First-principles data

first intermediate in the aqueous oxidation of the Ge-Sn bond of GeF3-SnH3 (a cluster model of GeSn) by peracetic acid, 3 further explicit waters, etchant at 1 mol/L, multistep oxidation; at this point: with the bond whole by ωB97M-V/SMD//B3LYP-D4 => Ge-Sn Wiberg bond order (bond to the leaving group) 0.46, intrinsic atomic orbital charge on the central Ge 1.18 e, intrinsic atomic orbital charge on the leaving Sn 0.85 e
second intermediate in the aqueous cleavage of the Ge-Sn bond of GeF3-SnH3 (a cluster model of GeSn) by F⁻, 3 further explicit waters, etchant at 1 mol/L, associative path; at this point: adduct by ωB97M-V/SMD//B3LYP-D4 => Ge-Sn Wiberg bond order (bond to the leaving group) 0.86, intrinsic atomic orbital charge on the central Ge 1.41 e, intrinsic atomic orbital charge on the leaving Sn 0.48 e, Ge-O Wiberg bond order (new bond) 0.29
first intermediate along the pathway for aqueous Ge–Sn cleavage by HF in GeSn modeled as the GeH2(OH)-SnH3 cluster, 3 further explicit waters, etchant at 1 mol/L, associative path; at this point: adduct by ωB97M-V/SMD//B3LYP-D4 => Ge-Sn Wiberg bond order (bond to the leaving group) 0.94, intrinsic atomic orbital charge on the central Ge 0.60 e, intrinsic atomic orbital charge on the leaving Sn 0.56 e, Ge-F Wiberg bond order (new bond) 0.46